Calculated properties

compound	system	theory	remark	smallest-magnitude principal value of the ¹¹B hyperfine tensor [MHz]	boron-11 HFC principal value (second largest in magnitude) [MHz]	largest-magnitude principal value of A(¹¹B) [MHz]	core contribution to A_iso(¹¹B) [MHz]
c-boron nitride	boron-on-nitrogen antisite (BN), charge +1, spin 1/2, about Cs symmetry, nucleus: B with 4 N at 1.55 to 1.57 Å, 4.0 Å from the atom with the most spin, mean of 2 alike	hybrid DFT (HSE06)	the ground state is unsure; in a test radical the isotropic part was over 25% off the all-electron value	4.71	5.03	10.3	-1.38